Calculated properties

When the (110) surface of LuScTi4Ni8Pd10 (P4/mmm) (no spin) is calculated with r2SCAN, the surface energy σ is 2.13 J m⁻².
When a (001) slab of Ni16Pt15AuGe7Si24B (No. 1) is calculated with r2SCAN, the ΔE_ads(H2O) at the r²SCAN level is -0.41 eV, the ΔE_ads(NH3) at the r²SCAN level is -1.07 eV and the adsorption energy of H2O relative to that of NH3 at the r²SCAN level is 0.66 eV.
When KMgBi (No. 129) (elements: metals) is calculated with r2SCAN+rVV10, the lowest antisite pair formation energy is 2.75 eV.
We ran HSE06 on Cu2Al2Si3P4Se4 (No. 81) and found that its computed E_g^dir is 1.95 eV, its volumetric mass density is 3.82 g/cm³ and its energy relative to competing phases is 35 meV/atom.